First-principles data

We ran r2SCAN ΔSCF on r2SCAN+rVV10 geometries on a surface Al atom (bonded to 5 O, and to Cl of the adsorbate; 1.6 Å below the adsorbate-free surface's top heavy atom) beside reacted HCl (split into Cl (on Al) and H (on O)) on hydroxylated α-Al2O3(1-102) surface with 4.1 terminal and 4.1 bridging OH groups per nm² (adsorption density 0.82 nm⁻²) (remark: its lab check passed, but had no case like this; other products may be lower) and found that its Al 2p3/2 binding energy shift relative to the substrate peak is 0.44 eV, its ΔBE_initial(Al 2p3/2) vs. substrate peak is 0.33 eV and its final-state relaxation term in BE(Al 2p3/2) − BE(substrate Al 2p3/2) is 0.11 eV.
When an Al atom (bonded to 2 C and Cl, and to O of the surface) of intact adsorbed AlMe2Cl on fully dehydroxylated α-quartz SiO2(0001) face with surface siloxane bridges (adsorption density 0.70 nm⁻²) is calculated with r2SCAN ΔSCF on r2SCAN+rVV10 geometries (remark: not checked against measurements), the Al 2p3/2 binding energy shift relative to Al bonded to 2 C and Cl in gas-phase AlMe2Cl is -1.42 eV, the initial-state component of the Al 2p3/2 core-level binding energy shift, referenced to Al bonded to 2 C and Cl in isolated gas-phase AlMe2Cl is -0.61 eV and the Al 2p3/2 CLS final-state contribution (ref. Al bonded to 2 C and Cl, gaseous AlMe2Cl) is -0.81 eV.